Simulation summary

1. La5CS4 [I4/m], (110) surface, 6.4 Å film: PBEsol density of states within about 0.2 eV of the Fermi level 0.506 states/eV per atom
2. Pt-Ni-Ga compound Pt2Ni5Ga2 [C2/m], (100) surface plane, 10.5 Å film: HSE12s density of states within about 0.2 eV of the Fermi level 0.513 states/eV per atom
3. La-Pt-Ga compound LaPtGa2, (001) film, about 9 Å thick (on the ordered crystal's own axes): r2SCAN density of states within about 0.2 eV of the Fermi level 0.919 states/eV per atom
4. Hf-Zn compound Hf5Zn [P4/mmm], (110) surface plane, 6.7 Å film: PBEsol density of states within about 0.2 eV of the Fermi level 1.358 states/eV per atom
5. YScCu2Ga2 [P-3m1], (11-20) surface, 8.5 Å film: r²SCAN+D3(BJ)-ATM density of states within about 0.2 eV of the Fermi level 0.599 states/eV per atom
6. platinum gallium silicide (PtGaSi) [P4/nmm], (100) surface plane, 10.3 Å film: LDA (remark: doubtful) density of states within about 0.2 eV of the Fermi level 0.409 states/eV per atom
7. Hf2Zr2TiN5 [I4mm], (110) surface, 9.0 Å film: vdW-DF-cx density of states within about 0.2 eV of the Fermi level 0.411 states/eV per atom
8. Ti2W2CN (100) [I-4m2], 4.2 Å film: vdW-DF density of states within about 0.2 eV of the Fermi level 0.744 states/eV per atom
9. Mg-Hf-Ag compound Mg4HfAg5 [P4/mmm], (110) surface plane, 9.0 Å film: HSE06 density of states within about 0.2 eV of the Fermi level 0.488 states/eV per atom
10. Mg-Ag-Zn compound Mg3Ag3Zn2 [Immm]: vdW-DF-C09 density of states within about 0.2 eV of the Fermi level 0.221 states/eV per atom
11. Fe-Co-Pt compound FeCo4Pt [P6/mmm]: BEEF-vdW density of states within about 0.2 eV of the Fermi level 0.813 states/eV per atom, spin polarisation near the Fermi level -69.25 %, largest spin moment on one atom 2.663 μB
12. Ti2In2N [R-3m], (11-20) surface, 9.4 Å film: HSE06 density of states within about 0.2 eV of the Fermi level 0.369 states/eV per atom
13. SiSn [I213], (001) surface, 10.7 Å film, hydrogen-capped: r2SCAN density of states within about 0.2 eV of the Fermi level 0.096 states/eV per atom, surface energy relative to the bulk and H2 molecules 0.001 J/m²
14. La5As4Bi (110) [I4/mmm], 9.3 Å film: HSE06 density of states within about 0.2 eV of the Fermi level 0.032 states/eV per atom
15. Ta-Nb compound Ta2Nb, (10-10) film, about 12 Å thick ({211} on the underlying cubic axes), with Cr for the outermost Ta: PBEsol density of states within about 0.2 eV of the Fermi level 1.308 states/eV per atom, spin polarisation near the Fermi level -1.83 %, largest spin moment on one atom 2.301 μB
16. Y4Ir2Pd [R-3m]: OFR2 density of states within about 0.2 eV of the Fermi level 0.503 states/eV per atom
17. V-Cr-Zn compound V5Cr4Zn [P4/mmm], (101) surface plane, 11.4 Å film: r²SCAN+rVV10 density of states within about 0.2 eV of the Fermi level 0.945 states/eV per atom
18. Mo-Cr compound Mo3Cr [P4/mmm], (110) surface plane, 4.3 Å film: r2SCAN (remark: doubtful) density of states within about 0.2 eV of the Fermi level 1.105 states/eV per atom
19. IrCo4Ni3 [P3m1], (11-20) surface, 6.3 Å film: PBEsol density of states within about 0.2 eV of the Fermi level 1.346 states/eV per atom, spin polarisation near the Fermi level -56.05 %, largest spin moment on one atom 1.943 μB
20. Rh-Pd-Bi compound RhPdBi4 [P4/mmm], (101) surface plane, 15.4 Å film: r2SCAN density of states within about 0.2 eV of the Fermi level 0.566 states/eV per atom
21. magnesium rhodium germanide (Mg4Rh5Ge) [P4/mmm]: r²SCAN+D3(BJ)-ATM+SOC density of states within about 0.2 eV of the Fermi level 0.387 states/eV per atom
22. ZrTiGe [I4/mmm], (001) surface, 14.8 Å film: HSE06 density of states within about 0.2 eV of the Fermi level 0.719 states/eV per atom
23. Ca-Pd-Cu-Ga compound CaPdCuGa [R3m], (11-20) surface plane, 12.8 Å film: r²SCAN+SOC density of states within about 0.2 eV of the Fermi level 0.499 states/eV per atom
24. AgInSn [R3m], (11-20) surface, 8.4 Å film: BEEF-vdW density of states within about 0.2 eV of the Fermi level 0.389 states/eV per atom
25. Rh-Pt compound Rh5Pt4 [I4/mmm], (001) surface plane, 3.8 Å film: r2SCAN density of states within about 0.2 eV of the Fermi level 1.701 states/eV per atom
26. Ti-Co-Pd compound Ti2Co2Pd [P4/mbm]: HSE12s density of states within about 0.2 eV of the Fermi level 0.711 states/eV per atom
27. Pd2AsTe, (11-20) film, about 8 Å thick: PBEsol density of states within about 0.2 eV of the Fermi level 0.469 states/eV per atom
28. hexagonal Laves phase HfFe2 (10-10), 4.2 Å film: r2SCAN density of states within about 0.2 eV of the Fermi level 0.909 states/eV per atom, spin polarisation near the Fermi level -28.87 %, largest spin moment on one atom 2.934 μB
29. Ti-Ru-Ni-Al compound TiRu2Ni3Al4, (110) film, about 8 Å thick, with Pt for the outermost Al: HSE06 density of states within about 0.2 eV of the Fermi level 0.488 states/eV per atom
30. Cr-Rh compound CrRh2 [I4_1/amd], (001) surface plane, 16.9 Å film: PBEsol density of states within about 0.2 eV of the Fermi level 1.086 states/eV per atom, spin polarisation near the Fermi level 40.23 %, largest spin moment on one atom 2.689 μB
31. Ti-Pd-Au compound TiPdAu2 [Pmmn], (100) surface plane, 7.0 Å film: r2SCAN density of states within about 0.2 eV of the Fermi level 0.809 states/eV per atom
32. yttrium sulfide (Y5S6) [C2/m], (010) surface plane, 5.8 Å film: r²SCAN+SOC (remark: doubtful: the average over energy may be far from the value at the Fermi level itself, and can even change the other way) density of states within about 0.2 eV of the Fermi level 0.395 states/eV per atom